DFT results

| formula | case | method | result |
|---|---|---|---|
| 180° domain wall on the (101̄0) plane in wurtzite Zn₀.₉₁₇Mg₀.₀₈₃O | IDB* (zigzag) domain wall, one random supercell of 216 sites, no configurational averaging | r2SCAN+rVV10 | d_mean(Zn) inside a domain 1.968 Å; d_mean(Mg) inside a domain 1.958 Å; mean bond length of Zn at the wall 1.966 Å; mean bond length of Mg at the wall 1.958 Å |
| 180° domain wall on the (101̄0) plane in wurtzite Zn₀.₅₈₃Mg₀.₄₁₇O | IDB* (zigzag) domain wall, one random supercell of 216 sites, no configurational averaging | r2SCAN+rVV10 | d_mean(Zn) inside a domain 1.973 Å; d_mean(Mg) inside a domain 1.962 Å; mean bond length of Zn at the wall 1.972 Å; mean bond length of Mg at the wall 1.958 Å |
| the 180° domain wall on (11-20) in wurtzite ZnO | the armchair inversion boundary, at -4% biaxial strain across the polar axis | r2SCAN+rVV10 | d_mean(Zn) inside a domain 1.943 Å; mean bond length of Zn at the wall 1.937 Å; avg. Zn bond length, DW migration TS 1.933 Å |
| 180° domain wall on the (213̄0) plane in wurtzite ZnS | IDB* inversion domain boundary, kinks every 2½ unit cells, wall step by motion of these kinks, biaxial strain of -2% normal to the c axis | r2SCAN+rVV10 | d_mean(Zn) inside a domain 2.306 Å; mean bond length of Zn at the wall 2.301 Å; avg. Zn bond length, DW migration TS 2.296 Å |